Calculated properties

| formula | symmetry | case | functional | remark | result | expt. |
|---|---|---|---|---|---|---|
| ZrTa2Ir2Ga2 | R-3m | (10-11) surface, 3.7 Å film | GGA-PBEsol | - | surface energy per unit area 2.25 J m-2 | - |
| Co5Ga6 | Immm | (001) surface, 12.0 Å film | r²SCAN | - | density of states within about 0.2 eV of the Fermi energy 0.475 states/eV per atom | - |
| Sr6Rh2Ag | P-31m | - | r2SCAN+SOC | - | density of states within about 0.2 eV of the Fermi energy 0.557 states/eV per atom | - |
| In4GaAl2As7 | P1 | neutral antisite aluminum on the arsenic sublattice (site 7 of 7), 28-atom cell, from the pure elements | HSE | doubtful: it includes the strain energy of another functional's geometry | E_f 3.52 eV | - |
| B1 NdP | - | (001) surface, 5.8 Å film | HSEsol | - | conduction band minimum below the vacuum level 3.74 eV | - |
| PdPtSb2 | P-3m1 | (10-10) surface, 3.6 Å film | DFT-LDA | - | density of states within about 0.2 eV of the Fermi energy 0.920 states/eV per atom | - |
| ZrRhCuSi2 | I-4m2 | zinc atom occupying a copper lattice site, 1 in 5 | GGA-PBEsol | - | density of states within about 0.4 eV of the Fermi energy 0.414 states/eV per atom | - |
| CoNiSn4 | R-3m | (11-20) surface, 8.7 Å film | PET-OMat-S (machine-learned potential) | - | surface energy per unit area 0.69 J m-2 | - |
| Pb4Sn2S3Se3 | Pmm2 | Ga substituting for Sn (next to 4 S and 2 Se), 1 in 4 | r²SCAN | - | cell length a 4.288 Å; b lattice parameter 5.958 Å; ⟨d⟩ from the doped site to its 6 NNs 2.933 Å; relative variation of the volume per atom -1.006 % | - |
| Pb3SnS4 | C2/m | (010) surface, 4.1 Å film | GGA-PBEsol | - | surface energy per unit area 0.24 J m-2 | - |
| ZrTiGe | I4/mmm | (001) surface, 14.8 Å film | r²SCAN | - | surface energy per unit area 1.72 J m-2 | - |
| TaNi6Zn | P-6m2 | neutral antisite zinc on the nickel sublattice (site 1 of 2), 24-atom cell | vdW-DF-cx | doubtful: the average over energy may be far from the value at the Fermi level itself, and can even change the other way | density of states within about 0.4 eV of the Fermi energy 0.588 states/eV per atom | - |
| Sr2InSn | P2_1/m | (100) surface, 6.2 Å film | r2SCAN+SOC | - | E_vac − E_F 3.05 eV | - |
| ilmenite MgTiO3 | - | manganese atom occupying a magnesium lattice site, 1 in 8 | HSE | - | theoretical largest E_g near the Fermi energy 3.366 eV; theoretical energy gap between occupied and unoccupied states 3.366 eV; M_tot per cell 5 Bohr magnetons; maximum local spin moment 4.304 Bohr magnetons | undoped MgTiO3 (R-3): band gap 3.7 eV (298 K) |
| Ag2SiSe3 | Cmc2_1 | (100) surface, 12.0 Å film | HSE | - | VBM depth below vacuum 6.00 eV | - |
| Ca2TiIr3 | P6_3/mmc | - | HSEsol | - | density of states within about 0.4 eV of the Fermi energy 0.510 states/eV per atom | - |